Compound, Space group, System, Functional, Remark, Result, experiment
TiIr2, C2/m, -, r2SCAN, -, volume 14.5 Å³/atom, -
orthorhombic Au2Al, Pnma, -, HSE06, -, volume 16.5 Å³/atom, -
triclinic Sr2Li2BiSbTe6, P-1, "SL with (m, n) = (2, 2)", HSE06, -, formation energy -0.96 eV/atom, -
hexagonal YPtPdIn, P63mc, -, PBEsol+DMFT, -, calculated band gap 0.00 eV, -
rhombohedral RuPtCoNi2Al3, R3m, "SL with (m, n) = (2, 2)", r2SCAN, -, net magnetic moment 0.33 μB/atom, -
monoclinic germanium disulphide, P21/c, -, rev-vdW-DF2, -, formation energy -0.40 eV/atom, "GeS2 (phase not stated): formation enthalpy = -125.4 kJ/mol, or -0.4332 eV/atom (298 K)"
tetragonal Os2MnCoSn8, P4212, "SL with (m, n) = (2, 2)", SevenNet-0 (machine-learned potential), -, bulk modulus 78 GPa, -
tetragonal Ba2Pt2InSnGe4, P4mm, "SL with (m, n) = (1, 1)", HSE06, -, formation energy -0.67 eV/atom, -
monoclinic Mg3ZnSe2S2, Pm, "SL with (m, n) = (2, 2)", PET-MAD-S 1.6 (machine-learned potential), -, volume 23.6 Å³/atom, -
rhombohedral TiSeHBr, R3m, -, HSE06+D3, -, volume 16.7 Å³/atom, -
orthorhombic Sc2AgMg, Cmcm, -, MS2, -, calculated band gap 0.00 eV, -
trigonal SrPbH2O2ClBr, P3m1, "SL with (m, n) = (1, 1)", PBEsol, -, bulk modulus 41 GPa, -
trigonal Cs2BiSbS4, P3m1, "SL with (m, n) = (3, 3)", PET-OMAD-S (machine-learned potential), -, shear modulus (Hill average) 19.45 GPa; Young's modulus (Hill average) 49.95 GPa; Poisson's ratio (Hill average) 0.284; longitudinal speed of sound in a polycrystal 3.518 km/s; transverse speed of sound in a polycrystal 1.933 km/s; elastic Debye temperature 209.1 K, -
monoclinic Cs2NiRhS4, P2/m, "SL with (m, n) = (3, 3)", r2SCAN+rVV10, -, density of states within about 0.4 eV of the Fermi level 0.291 states/eV per atom; spin polarisation near the Fermi level 87.50 %; largest spin moment on one atom 0.968 μB, -
1T-LiTiS2, P-3m1, -, r2SCAN, -, formation energy -1.65 eV/atom, -
WRu3Al2, Cmmm, -, PET-MAD-S 1.6 (machine-learned potential), -, bulk modulus 218 GPa, -
monoclinic Ga4AsPSb2, C2/m, "SL with (m, n) = (1, 1)", PBEsol, -, formation energy -0.03 eV/atom, -
orthorhombic NaCuZrS3, Cmcm, -, PBEsol, doubtful, mean electron effective mass 0.54 m_e, -
cubic Pt2In3Ga, Pn-3m, -, PET-MAD-S 1.6 (machine-learned potential), -, formation energy -0.58 eV/atom, -
trigonal ScInTe2, P-3m1, "SL with (m, n) = (3, 3)", PBEsol, -, density of states within about 0.4 eV of the Fermi level 0.444 states/eV per atom, -
tetragonal Hf2Ta2WRu, P4/mmm, "SL with (m, n) = (1, 1)", MACE-MPA-0 (machine-learned potential), -, formation energy -0.23 eV/atom, -
tetragonal silver gallium disulfide, -, -, SCAN0, -, calculated band gap 3.15 eV, band gap = 2.56 eV
Ba2NiPtRu2Ge4, P-4m2, 1 + 1 superlattice, r2SCAN, -, formation energy -0.61 eV/atom, -
Sr2Y2CuAgSeSTe4, Cm, 2 + 2 superlattice, r2SCAN, -, formation energy -1.56 eV/atom, -